Simulation summary

a bilayer of α-In2Se3-type In2Te3 (fourfold side down) on α-In2Se3-type In2Te3 (fourfold side up) midway between AcBbA BaAcB and AcBbA CbBaC stacking, sites lettered from the bottom, anions in capitals / DFT (LDA) (remark: not checked against measurements) / energy relative to AcBbA BaAcB stacking: 21.55 meV per unit cell / interlayer spacing between the facing atomic planes: 3.264 Å
bilayer of α-In2Se3-type Ga2Te3 (fourfold side down) on α-In2Se3-type Ga2Te3 (fourfold side up) in AcBbA AcCbA stacking, sites labeled bottom to top, uppercase for anions and lowercase for cations / DFT (LDA) (remark: not checked against measurements; rough, as the gap is nearly or fully closed; a layer's own planes slip at some shifts, so it may keep its form only by symmetry; a layer's own planes begin to slip between the stable stackings) / energy relative to AcBbA BaAcB stacking: 85.68 meV per unit cell